DFT results

formula & space group & system & theory & CBM effective mass [m_0] \\
\hline
orthorhombic Al5NP4 & Imm2 & +0.8% uniaxial deformation along [010] & PBE & 0.45 \\
cubic AgAl5Se8 & F-43m & - & PBE+D3 & 0.09 \\
tetragonal silicon(IV) sulfide & - & - & revPBE & 0.65 \\
SnGe2SiO8 & Imm2 & - & PBE & 0.25 \\
B-ditantalum pentoxide & - & - & vdW-DF-cx & 1.61 \\
Hf2Zr3O10 & I4/mmm & +2.25% biaxial strain in the (001) plane & r2SCAN & 0.94 \\
2H-molybdenum(IV) telluride & P6_3/mmc & biaxially strained by -1.5% in the (0001) plane & rev-vdW-DF2 & 0.44 \\
tetragonal HfZr2SnO8 & I-42m & - & TASK & 0.93 \\